Simulation summary

When the reaction Ru(EtCp)2 → C14H17Ru* + H* (by C-H scission, with the H going to the surface's N; Ru(EtCp)2 = bis(ethylcyclopentadienyl)ruthenium) on distorted cubic TaN(100), bare (in-plane cell area 1.54 nm²) is calculated with RPBE//r2SCAN+rVV10 (remark: not checked against measurements; a structure isn't fully relaxed; its electronic state is in doubt; the ideal slab's distortion is peculiar to this cell), the reaction energy (from the separated reactants to the adsorbed products) is 2.14 eV.

We ran optB88-vdW//r2SCAN+rVV10 on the reaction [C4H9S]* + InMe3 → Me* + [C4H9S]InMe2 (InMe3 = trimethylindium) at a full inhibitor layer of butanethiol (bound by BuSH + OH* → C4H9S* + H2O; 3.3 per nm²), less one molecule per cell, on amorphous HfO₂ with 6.7 OH per 100 Å² of surface (in-plane cell area 1.19 nm²) (remark: not checked against measurements; one patch of a glass that a learned potential made) and found that its reaction energy (from the separated reactants to the separated products) is 1.81 eV.

When the reaction MoF6 → MoF5* + F* on Mo(110) with a (2×1) overlayer of 0.5 ML O in threefold hollow sites (in-plane cell area 1.12 nm²) is calculated with r2SCAN+rVV10 (remark: not checked against measurements), the reaction energy (from the separated reactants to the adsorbed products) is -2.63 eV.

We ran rev-vdW-DF2//r2SCAN+rVV10 on the reaction CoCp(CO)2 → Co(CO)2* + C5H5* (CoCp(CO)2 = dicarbonyl(cyclopentadienyl)cobalt) at a full inhibitor layer of (dimethylamino)trimethylsilane (bound by SiMe3(NMe2) → SiC5H14N* + ½ H2; 2.0 per nm²), less one molecule per cell, on clean Co(0001) (in-plane cell area 1.47 nm²) (remark: not checked against measurements; other bonds change too) and found that its reaction energy (from the separated reactants to the adsorbed products) is -2.46 eV.

We ran ωB97M-V//r2SCAN+rVV10 on the reaction MoO2(acac)* + H2 → (MoO2(acac)·H2)* (with its H-H bond parted) on hydroxylated monoclinic ZrO2(-111), with 4.5 bridging OH per nm², carrying the product of O-H* + MoO2(acac)2 → O-MoO2(acac)* + Hacac (in-plane cell area 1.33 nm²) (remark: not checked against measurements; its electronic state is in doubt) and found that its reaction energy (from the separated reactants to the adsorbed products) is -0.70 eV.

When the reaction AlHMe2 → AlMe2* + H* (AlHMe2 = hydridodimethylaluminium) at a full inhibitor layer of butanethiol (bound by BuSH → C4H9S* + ½ H2; 6.1 per nm²) on clean Cu(111) (in-plane cell area 1.48 nm²) is calculated with r2SCAN+rVV10 (remark: not checked against measurements), the reaction energy (from the separated reactants to the adsorbed products) is 0.57 eV.

We ran rev-vdW-DF2//r2SCAN+rVV10 on the reaction C7H5O2* → C7H5O* + O* at a full inhibitor layer of benzoic acid (bound by PhCOOH → C7H5O2* + ½ H2; 5.6 per nm²) on clean TiN (100) facet (in-plane cell area 1.78 nm²) (remark: r2SCAN+rVV10 missed its lab check on layers' densities and losses; the products may lie far above their lowest places) and found that its reaction energy (to the adsorbed products) is 2.45 eV.

When the reaction Ru(chd)(CO)2* + H2 → Ru(chd)(CO)(H2)* + CO on amorphous MoO3 with 4.1 OH per nm² (a model of molybdenum's native oxide), carrying the product of Ru(chd)(CO)3 → Ru(chd)(CO)2* + CO (in-plane cell area 1.46 nm²) is calculated with optB88-vdW//r2SCAN+rVV10 (remark: not checked against measurements; one patch of a glass that a learned potential made; the precursor's own reaction is doubtful), the reaction energy (from the separated reactants to the separated products) is 1.27 eV.

We ran RPBE//r2SCAN+rVV10 on the reaction Hf(MeCp)2Me(OMe) → Hf(MeCp)2(OMe)* + Me* (Hf(MeCp)2Me(OMe) = methoxo(methyl)bis(methylcyclopentadienyl)hafnium) on clean Pt(111) (in-plane cell area 1.07 nm²) (remark: not checked against measurements; its electronic state is in doubt) and found that its reaction energy (from the separated reactants to the adsorbed products, with the surface annealed) is -0.07 eV.

We ran rev-vdW-DF2//r2SCAN+rVV10 on the reaction Ru(tmm)(CO)3 → Ru(tmm)(CO)2* + CO* (Ru(tmm)(CO)3 = tricarbonyl(trimethylenemethane)ruthenium) at a full inhibitor layer of benzoic acid (bound by PhCOOH → C7H5O2* + ½ H2; 1.9 per nm²) on clean Ru(0001) (in-plane cell area 1.57 nm²) (remark: not checked against measurements; the inhibitors move aside, over an unknown barrier) and found that its reaction energy (from the separated reactants to the adsorbed products) is -0.59 eV.

We ran rev-vdW-DF2//r2SCAN+rVV10 on the reaction MoF6 → MoF4* + F* + F* on clean Ta(110) (in-plane cell area 1.23 nm²) (remark: not checked against measurements; a structure isn't fully relaxed; its electronic state is in doubt; other bonds change too) and found that its reaction energy (from the separated reactants to the adsorbed products, with the surface annealed) is -7.10 eV.

When the reaction Hf(NMe2)4 → Hf(NMe2)3* + NMe2* (Hf(NMe2)4 = tetrakis(dimethylamido)hafnium) at a full inhibitor layer of aniline (bound by aniline → aniline*; 0.9 per nm²) on amorphous Al₂O₃ bearing 7.2 fluorine atoms per square nanometer (in-plane cell area 1.11 nm²) is calculated with ωB97M-V//r2SCAN+rVV10 (remark: not checked against measurements; in the adsorbed product the ligand only bridges to the surface; one patch of a glass that a learned potential made; the slab has a lower form), the reaction energy (from the separated reactants to the adsorbed products) is -2.13 eV.

When the reaction Si-H* + B2H6 → Si-B2H5* + H2 on Si0.5Ge0.5(100)-(2×1), with one H on each dimer atom (1.22 nm² cell) is calculated with r2SCAN+rVV10 (remark: not checked against measurements; one random arrangement of the alloy), the reaction energy (from the separated reactants to the adsorbed products) is -0.05 eV, the reaction energy (from the separated reactants to the separated products) is -0.01 eV and the desorption energy of the gaseous product is 0.04 eV.

We ran HSE06-D3(BJ)//r2SCAN+rVV10 on the reaction [C9H21NO3Si]H* + Ru(EtCp)2 → [C9H21NO3Si]Ru(EtCp)* + EtCpH (Ru(EtCp)2 = bis(ethylcyclopentadienyl)ruthenium) at a full inhibitor layer of (3-aminopropyl)triethoxysilane (bound by APTES → SiC9H22NO3* + H*; 1.7 per nm²) on amorphous Si3N4 with 4.3 NH2 and 4.3 NH per nm² (1.16 nm² cell) (remark: not checked against measurements; a spectator ligand has slipped on or left its metal; its edge-sharing tetrahedra may be unusually reactive; one patch of a glass that a learned potential made; the reference layer relaxed to a lower form; the slab has a lower form) and found that its reaction energy (from the separated reactants to the adsorbed products) is 2.81 eV.

We ran rev-vdW-DF2//r2SCAN+rVV10 on the reaction C4H10N* + H2 → BuNH2 + H* at a full inhibitor layer of butylamine (bound by BuNH2 → C4H10N* + ½ H2; 6.1 per nm²) on bare W(110) (1.48 nm² cell) (remark: r2SCAN+rVV10 missed its lab check on layers' densities and losses) and found that its reaction energy (from the separated reactants to the adsorbed products) is 0.30 eV, its reaction energy (from the separated reactants to the separated products) is 0.43 eV and its desorption energy of the gaseous product is 0.13 eV.

When the reaction RuH(dmpd)* + H2 → RuH2* + Hdmpd on Si(100)-(2×1), with one H on each dimer atom, carrying the product of Si-H* + Ru(dmpd)2 → Si-Ru(dmpd)* + Hdmpd (with further changes of bonds) (in-plane cell area 1.18 nm²) is calculated with HSE06-D3(BJ)//r2SCAN+rVV10 (remark: not checked against measurements; other bonds change too; the precursor's own reaction is doubtful), the reaction energy (from the separated reactants to the adsorbed products) is -0.09 eV, the reaction energy (from the separated reactants to the separated products) is 1.59 eV and the desorption energy of the gaseous product is 1.68 eV.

We ran r2SCAN+rVV10 on the reaction O-H* + Ru(EtCp)(dmpd) → O-Ru(EtCp)* + Hdmpd (Ru(EtCp)(dmpd) = (2,4-dimethylpentadienyl)(ethylcyclopentadienyl)ruthenium) on amorphous WO₃ with 4.1 × 10¹⁴ OH/cm² (model of W native oxide) (in-plane cell area 1.46 nm²) (remark: not checked against measurements; one patch of a glass that a learned potential made) and found that its reaction energy (from the separated reactants to the adsorbed products) is -1.26 eV, its reaction energy (from the separated reactants to the separated products) is 0.19 eV and its desorption energy of the gaseous product is 1.45 eV.

We ran rev-vdW-DF2//r2SCAN+rVV10 on the reaction [C8H17O3P]H* + MoO2Cl2 → [C8H17O3P]MoO2Cl* + HCl at a full inhibitor layer of octylphosphonic acid (bound by OctPO3H2 + OH* → PC8H18O3* + H2O; 4.1 per nm²) on amorphous SiO₂ with 4.1 OH per 100 Å² of surface (in-plane cell area 1.45 nm²) (remark: not checked against measurements; a chelated product may be lower; one patch of a glass that a learned potential made; the slab has a lower form) and found that its reaction energy (from the separated reactants to the adsorbed products) is 0.41 eV.

We ran optB88-vdW//r2SCAN+rVV10 on the reaction [C4H9S]* + MoO2Cl2 → Cl* + [C4H9S]MoO2Cl at a full inhibitor layer of butanethiol (bound by BuSH → C4H9S* + ½ H2; 6.5 per nm²) on clean NiAl (110) facet (in-plane cell area 0.92 nm²) (remark: not checked against measurements) and found that its reaction energy (from the separated reactants to the separated products) is 0.37 eV.

We ran rev-vdW-DF2//r2SCAN+rVV10 on the reaction Ru(C6H6)(chd) → Ru(C6H6)* + chd* (Ru(C6H6)(chd) = (benzene)(1,3-cyclohexadiene)ruthenium) on clean C54-TiSi₂(001) (in-plane cell area 1.57 nm²) (remark: not checked against measurements; the slab has a lower form) and found that its reaction energy (from the separated reactants to the adsorbed products) is -4.13 eV.

We ran rev-vdW-DF2//r2SCAN+rVV10 on the reaction MoCl5 → MoCl4* + Cl* at a full inhibitor layer of aniline (bound by aniline + OH* → C6H6N* + H2O; 4.9 per nm²), less one molecule per cell, on ZnO(0001) (wurtzite, hydroxylated, bridging OH 5.6/nm²) (in-plane cell area 1.44 nm²) (remark: not checked against measurements; in the adsorbed product the ligand only bridges to the surface; other bonds change too; the inhibitors move aside, over an unknown barrier; the polar slab has an unscreened field) and found that its reaction energy (from the separated reactants to the adsorbed products) is -0.68 eV.